We ran PET-OMat-S (machine-learned potential) on Ni₇Pd in R3̄m and found that its elastic constant C44 is 74.89 GPa and its Poisson's ratio (Hill) is 0.310.

When Ni₂Pt₂CoSi₄ in P3m1 is calculated with PET-OMat-S (machine-learned potential), the elastic constant C44 is 1.56 GPa and the Poisson's ratio (Hill) is 0.452.

When WNb₂CN₂ in P6̄m2 is calculated with PET-MAD-S 1.6 (machine-learned potential), the elastic constant C44 is 155.8 GPa, the Poisson's ratio (Hill) is 0.236, the vL (polycrystal) is 6.978 km s⁻¹, the transverse sound velocity vt of the polycrystalline aggregate is 4.103 km s⁻¹ and the ΘD (elastic) is 610.4 K.

We ran PET-OMat-S (machine-learned potential) on W5Ir4Ni in P4/mmm and found that its elastic constant C44 is 195.6 GPa, its Poisson's ratio (Hill) is 0.277, its vL (polycrystal) is 5.141 km s⁻¹, its transverse sound velocity vt of the polycrystalline aggregate is 2.854 km s⁻¹ and its ΘD (elastic) is 385.1 K.

We ran MACE-MPA-0 (machine-learned potential) on Al₂NP in R3m and found that its elastic constant C44 is 54.95 GPa, its Poisson's ratio (Hill) is 0.297, its calculated Vickers hardness (empirical relation) is 8.021 GPa, its vL (polycrystal) is 8.246 km s⁻¹, its transverse sound velocity vt of the polycrystalline aggregate is 4.427 km s⁻¹ and its ΘD (elastic) is 594.7 K.

When ZnYMgCa in P4mm is calculated with PET-OMAD-S (machine-learned potential), the elastic constant C44 is 33.94 GPa, the Poisson's ratio (Hill) is 0.259, the vL (polycrystal) is 4.340 km s⁻¹, the transverse sound velocity vt of the polycrystalline aggregate is 2.476 km s⁻¹ and the ΘD (elastic) is 279.1 K.

When La2CuAl6Si4 in R-3m is calculated with PET-OMAD-S (machine-learned potential), the elastic constant C44 is 46.64 GPa, the Poisson's ratio (Hill) is 0.280, the vL (polycrystal) is 5.683 km s⁻¹, the transverse sound velocity vt of the polycrystalline aggregate is 3.141 km s⁻¹ and the ΘD (elastic) is 385.1 K.

We ran PBEsol on FeRuZrSc in F4̄3m and found that its elastic constant C44 is 58.87 GPa, its Poisson's ratio (Hill) is 0.307, its vL (polycrystal) is 5.837 km s⁻¹, its transverse sound velocity vt of the polycrystalline aggregate is 3.081 km s⁻¹ and its ΘD (elastic) is 410.1 K.

When Ba2IrAuGe in P4/nmm is calculated with PET-MAD-S 1.6 (machine-learned potential), the elastic constant C44 is 3.90 GPa and the Poisson's ratio (Hill) is 0.341.

When Zn₂TlCsSb₂ in P3̄m1 is calculated with PET-OMat-S (machine-learned potential), the elastic constant C44 is 10.78 GPa, the Poisson's ratio (Hill) is 0.233, the vL (polycrystal) is 2.693 km s⁻¹, the transverse sound velocity vt of the polycrystalline aggregate is 1.589 km s⁻¹ and the ΘD (elastic) is 161.5 K.

When InTi₈ in I4/mmm is calculated with MACE-MPA-0 (machine-learned potential), the elastic constant C44 is 75.95 GPa, the Poisson's ratio (Hill) is 0.334, the vL (polycrystal) is 5.732 km s⁻¹, the transverse sound velocity vt of the polycrystalline aggregate is 2.859 km s⁻¹ and the ΘD (elastic) is 366.1 K.

When Pd₂Pt₇ in P3̄1m is calculated with PET-OMat-S (machine-learned potential), the elastic constant C44 is 34.65 GPa, the Poisson's ratio (Hill) is 0.416, the vL (polycrystal) is 3.869 km s⁻¹, the transverse sound velocity vt of the polycrystalline aggregate is 1.468 km s⁻¹ and the ΘD (elastic) is 198.8 K.

We ran r2SCAN on BeLiNaGeSe₄ in I4̄ and found that its elastic constant C44 is 24.34 GPa, its maximum phonon frequency at Γ (simulation cell) is 469.4 cm^-1, its Poisson's ratio (Hill) is 0.329, its vL (polycrystal) is 3.880 km s⁻¹, its transverse sound velocity vt of the polycrystalline aggregate is 1.960 km s⁻¹ and its ΘD (elastic) is 229.8 K.

When In₂AgNaTe₄ in I4̄2m is calculated with PBEsol, the elastic constant C44 is 9.25 GPa, the Poisson's ratio (Hill) is 0.383, the vL (polycrystal) is 2.952 km s⁻¹, the transverse sound velocity vt of the polycrystalline aggregate is 1.287 km s⁻¹ and the ΘD (elastic) is 132.5 K.

We ran MACE-MPA-0 (machine-learned potential) on Al₂GaN₂P in P3m1 and found that its elastic constant C44 is 30.04 GPa, its Poisson's ratio (Hill) is 0.337 and its calculated Vickers hardness (empirical relation) is 7.073 GPa.

We ran SevenNet-l3i5 (machine-learned potential) on GaInSc₄N₂ in P6̄m2 and found that its elastic constant C44 is 57.01 GPa, its Poisson's ratio (Hill) is 0.296, its vL (polycrystal) is 5.932 km s⁻¹, its transverse sound velocity vt of the polycrystalline aggregate is 3.193 km s⁻¹ and its ΘD (elastic) is 416.2 K.

We ran MACE-MPA-0 (machine-learned potential) on Cu₂V in P6/mmm and found that its elastic constant C44 is 46.82 GPa, its Poisson's ratio (Hill) is 0.291, its vL (polycrystal) is 5.537 km s⁻¹, its transverse sound velocity vt of the polycrystalline aggregate is 3.005 km s⁻¹ and its ΘD (elastic) is 431.5 K.

When Ir4Ni in I4/m is calculated with PET-OMat-S (machine-learned potential), the elastic constant C44 is 192.6 GPa, the Poisson's ratio (Hill) is 0.273, the vL (polycrystal) is 5.114 km s⁻¹, the transverse sound velocity vt of the polycrystalline aggregate is 2.859 km s⁻¹ and the ΘD (elastic) is 394.5 K.

When CdMgLi₂As₂ in P4̄m2 is calculated with PET-MAD-S 1.6 (machine-learned potential), the elastic constant C44 is 39.44 GPa, the Poisson's ratio (Hill) is 0.206, the vL (polycrystal) is 4.939 km s⁻¹, the transverse sound velocity vt of the polycrystalline aggregate is 3.006 km s⁻¹ and the ΘD (elastic) is 364.2 K.

We ran PET-OMat-S (machine-learned potential) on Pt₉Mn₂Hf in P4/mmm and found that its elastic constant C44 is 106.1 GPa and its Poisson's ratio (Hill) is 0.320.

When Bi₂Cu₂O₂SSe in P4mm is calculated with MACE-MPA-0+D3(BJ) (machine-learned potential), the elastic constant C44 is 32.21 GPa and the Poisson's ratio (Hill) is 0.335.

We ran SevenNet-l3i5 (machine-learned potential) on Au₅Pt₄ in I4/mmm and found that its elastic constant C44 is 44.50 GPa, its Poisson's ratio (Hill) is 0.433, its vL (polycrystal) is 3.320 km s⁻¹, its transverse sound velocity vt of the polycrystalline aggregate is 1.141 km s⁻¹ and its ΘD (elastic) is 150.1 K.

When Co₅Ta₄ in I4/mmm is calculated with EAM (force field), the elastic constant C44 is 120.9 GPa, the Poisson's ratio (Hill) is 0.351, the vL (polycrystal) is 4.625 km s⁻¹, the transverse sound velocity vt of the polycrystalline aggregate is 2.216 km s⁻¹ and the ΘD (elastic) is 312.0 K.

When CsKCa2Bi2 in P4mm is calculated with PET-OMat-S (machine-learned potential), the elastic constant C44 is 4.55 GPa, the Poisson's ratio (Hill) is 0.294, the vL (polycrystal) is 2.455 km s⁻¹, the transverse sound velocity vt of the polycrystalline aggregate is 1.326 km s⁻¹ and the ΘD (elastic) is 124.5 K.